DFT results

With r2SCAN+rVV10, we obtain for a single Cu adatom on Ru(0001) with Au in a quarter of its top layer (remark: the slab's magnetism may be an artefact; the added element's arrangement is assumed) an adatom–Ru bond length (shortest) at the most stable site of 2.50 Å, a height above the topmost atom of the clean surface at the most stable adsorption site of 1.63 Å, a QTAIM (Bader) charge at the minimum-energy site of 0.12 e and an adatom local spin magnetic moment, magnitude, by Hirshfeld analysis at the energetically most favourable site of 0.00 Bohr magnetons.